Calculated properties

Formula, Case, Theory, Remark, Result
Ru in place of one Si atom 4.4 Å below the Si-terminated tetragonal MoSi2(112) surface, Ru relaxes off the site, RPBE on rescaled rev-vdW-DF2 geometries, the same calculation in rev-vdW-DF2 missed its lab check on pure metals, substitutional energy of Ru at the Si site (μ_Ru and μ_Si from the pure solids) 2.42 eV
Si-terminated MnP-type RhSi(011) with Ti substituted for one Rh atom 3.3 Å below the surface, b < a < c setting, rev-vdW-DF2, this method missed its lab check on pure metals, substitutional energy of Ti at the Rh site (μ_Ti and μ_Rh from the pure solids) 0.80 eV
Sb in place of one Al atom 2.3 Å below the Al-terminated θ-CuAl2(001) surface, -, r2SCAN+rVV10 on rescaled rev-vdW-DF2 geometries, the same calculation in rev-vdW-DF2 missed its lab check on pure metals, E_form(Sb_Al) with respect to SbH3(g) − 3/2 H2(g) and solid Al -0.17 eV; ΔE_seg (this site minus the equivalent site at 4.7 Å depth) 0.08 eV
Nb(110) with one Nb atom 4.6 Å below the surface replaced by Sn, -, BEEF-vdW on rescaled rev-vdW-DF2 geometries, the same calculation in rev-vdW-DF2 missed its lab check on pure metals, substitution energy referenced to solid α-Sn and solid Nb -0.59 eV
I substituting for one Si atom at a depth of 3.1 Å in Si-terminated PtSi(011), b < a < c setting, rev-vdW-DF2, this method missed its lab check on pure metals, formation energy of substitutional I on the Si site relative to HI(g) − 1/2 H2(g) and Si(s) 3.57 eV; ΔE_seg (this site minus the equivalent site at 5.1 Å depth) 0.06 eV
Ru in place of one Ta atom in the top plane of the Ta(110) surface, -, BEEF-vdW on rescaled rev-vdW-DF2 geometries, the same calculation in rev-vdW-DF2 missed its lab check on pure metals, substitutional energy of Ru at the Ta site (μ_Ru and μ_Ta from the pure solids) -1.06 eV; ΔE_seg (this site minus the equivalent site at 4.6 Å depth) 0.10 eV
Mo(110) with one Mo atom 4.4 Å below the surface replaced by Cu, -, rev-vdW-DF2, this method missed its lab check on pure metals, substitutional energy of Cu at the Mo site (μ_Cu and μ_Mo from the pure solids) 1.08 eV
bromine replacing one titanium atom 4.2 Å below the silicon-terminated (021) face of C49-TiSi2, "axes a < c < b, Br relaxes off the site", BEEF-vdW on rescaled rev-vdW-DF2 geometries, the same calculation in rev-vdW-DF2 missed its lab check on pure metals; the real surface would probably be partly covered by its own adatoms, formation energy of substitutional Br on the Ti site relative to HBr(g) − 1/2 H2(g) and Ti(s) 7.08 eV
P in place of one Ti atom 2.2 Å below the Ti(0001) surface, -, r2SCAN+rVV10 on rescaled rev-vdW-DF2 geometries, "the same calculation in rev-vdW-DF2 missed its lab check on pure metals; magnetic, but relaxed without spin; run without spin, though it may be magnetic", E_form(P_Ti) with respect to PH3(g) − 3/2 H2(g) and solid Ti -2.10 eV; ΔE_seg (this site minus the equivalent site at 4.5 Å depth) 0.20 eV
F substituting for one Si atom at a depth of 6.1 Å in Si-terminated CoSi2(111), -, rev-vdW-DF2, this method missed its lab check on pure metals; the thin clean slab is slightly more stable with its upper planes slid, formation energy of substitutional F on the Si site relative to HF(g) − 1/2 H2(g) and Si(s) 2.76 eV
Rh(110) with one Rh atom 5.2 Å below the surface replaced by Al, -, rev-vdW-DF2, "this method missed its lab check on pure metals; run without spin, though it may be magnetic", substitutional energy of Al at the Rh site (μ_Al and μ_Rh from the pure solids) -1.87 eV
Al in place of one Ni atom 4.0 Å below the Ni/Si-terminated NiSi(111) surface, axes b < a < c, RPBE on rescaled rev-vdW-DF2 geometries, the same calculation in rev-vdW-DF2 missed its lab check on pure metals, "energy to replace one nickel atom with aluminum, using solid aluminum and ferromagnetic solid nickel as reservoirs 1.79 eV"
one tin atom replacing silicon 4.2 Å into CsCl-type RuSi from the (110) facet terminated by ruthenium and silicon, -, RPBE on rescaled rev-vdW-DF2 geometries, the same calculation in rev-vdW-DF2 missed its lab check on pure metals, substitution energy referenced to solid α-Sn and solid Si 2.33 eV
substitutional Mo at a lattice site 4.6 Å below the stepped Ir(211) surface, -, BEEF-vdW on rescaled rev-vdW-DF2 geometries, the same calculation in rev-vdW-DF2 missed its lab check on pure metals, substitutional energy of Mo at the Ir site (μ_Mo and μ_Ir from the pure solids) -1.06 eV
Rh-for-Mo substitution in amorphous Mo2C, mean of the per-site values, PBEsol on r2SCAN geometries, not checked against measurements; a learned potential made the glass, "ΔE_sub, reference: bulk Rh, bulk Mo 0.11 eV"
single Zn-for-Mo substitution 2.4 Å under the terminating Si plane of Mo3Si(110), -, rev-vdW-DF2, this method missed its lab check on pure metals, substitutional energy of Zn at the Mo site (μ_Zn and μ_Mo from the pure solids) 1.45 eV; ΔE_seg (this site minus the equivalent site at 4.1 Å depth) -0.22 eV